DFT results

* amorphous InGaZnO4, H atom (neighbours In at 1.82 Å (which has 5 O), In at 2.16 Å (4 O); nearest O at 2.61 and 2.81 Å) at an O vacancy holding one H (charge -1; as H on metal; the missing O was bonded to 2 In and 1 Ga; nearest metals In at 1.9 Å, In at 2.5 Å, Ga at 3.1 Å, Ga at 3.7 Å and Ga at 3.8 Å): HSE06 on r²SCAN geometries (remark: such values missed their lab check, which had only other elements; a learned potential made the glass; it may ionize in a larger cell; metals trap two of the electrons, and in HSE06 such forms are almost never as stable as charge +1) quadrupole coupling C_Q of ²H 0.061 MHz, field-gradient asymmetry η 0.13